[r²SCAN] Y4Hf3ZrP4 in C2/m: average nearest-neighbor distance at the 9-coordinate P site = 2.890 Å